At the r²SCAN level, a pair made of Mg replacing B and Si replacing B in zinc-blende boron nitride (in the q = 0 charge state) shows a Bader charge of N (one atom 1.1 Å from the defect's centre) of -2.27 e, a Bader charge of N (mean over 2 atoms 2.1 Å from the defect's centre) of -2.25 e, a Bader charge of N (mean over 2 atoms 2.2 Å from the defect's centre) of -2.23 e, a Bader charge of B (one atom 2.9 Å from the defect's centre) of 2.20 e, a Bader charge of N (one atom 2.9 Å from the defect's centre) of -2.25 e and a Bader charge of N (one atom 3.0 Å from the defect's centre) of -2.23 e.